In on Hf's site next to Zr on Hf's site in monoclinic HfO2 (P21/c) (charge +1, spin 1, about C1 symmetry, nucleus: Zr with 7 O at 2.04 to 2.22 Å, part of the defect, 2.15 Å from the atom with the most spin) was studied in DD-PBE0 on HSE06 geometries (remark: the isotropic part lacks core polarization), where its ⁹¹Zr anisotropic hyperfine coupling constant b (A∥ = a + 2b) equals -0.29 MHz.
Within r2SCAN on HSE06 geometries, a Ge_{Al}-Li_{Al} pair in wurtzite aluminum nitride (charge +1, spin 1, about C1 symmetry, nucleus: Al with 4 N at 1.87 to 1.89 Å, 1.89 Å from the atom with the most spin, mean of 2 alike) (remark: the ground state is unsure) is found to have a ²⁷Al CQ of 3.84 MHz and a net unpaired spin inside the atomic Voronoi polyhedron of -0.003 electrons.